Task: estimate the PBE0 result for ordered Sn₀.₀₆₂₅Ge₀.₀₆₂₅Si₀.₈₇₅ (P4̄2m, #111).
Answer: calculated band gap 1.54 eV

Q: What does r²SCAN+rVV10 give for PbTaCSn (P3m1)?
A: The calculated band gap is 0.00 eV.

Task: estimate the PBEsol result for mcconnellite (copper(I) chromite) (remark: not the ground state).
Answer: density 5.692 g/cm³, mean distance to the nearest neighbour 1.870 Å, lattice constant a 2.965 Å, lattice constant c 16.96 Å and mean distance from the Cr site to its 4 nearest neighbours 1.979 Å
When it is measured, a = 2.977, c = 17.111 Å (delafossite).

Q: What does PET-OMat-S (machine-learned potential) give for Y₂PdCdSn₄ (P4/mmm, #123)?
A: The volume is 23.8 Å³ per atom.

Task: estimate the PBEsol result for ordered Sc₀.₅Ga₀.₅N (P3m1, #156).
Answer: volume 12.8 Å³ per atom

Task: estimate the PBE result for Sc2GeSiO7 (Cm) (at 8 GPa).
Answer: volume 11.7 Å³ per atom

Task: estimate the HSEsol result for GeSiN₂O (Cc, #9).
Answer: calculated band gap 5.21 eV

Task: estimate the rigid-ion Morse (force field) result for ordered Sn₀.₇₅Si₀.₂₅O₂ (R3̄, #148) ((0001)-plane biaxial strain: +2.4%).
Answer: energy relative to the unstrained cell 19.56 meV/atom and mean in-plane stress, positive in tension 12.08 GPa

Task: estimate the r2SCAN result for zirconium(III) nitride (ZrN) (P6₃/mmc, #194) (remark: without LO-TO splitting).
Answer: highest zone-center phonon frequency 623 cm⁻¹

Task: estimate the r²SCAN+SOC result for CaPb₂ (P6₃/mmc, #194) ((0001)-plane biaxial strain: -2%).
Answer: density of states within about 0.2 eV of the Fermi level 0.389 states/eV per atom, energy relative to the unstrained cell 7.967 meV/atom and mean in-plane stress, positive in tension -1.727 GPa

Task: estimate the PBE+U result for ordered Ti₀.₅Zr₀.₅O₂ (Cmmm, #65).
Answer: volume 12.0 Å³ per atom

Q: What does MACE-MPA-0 (machine-learned potential) give for Ga₅InN₆ (R3, #146)?
A: The lowest optical phonon at the zone centre (negative if imaginary) is 122.4 cm⁻¹.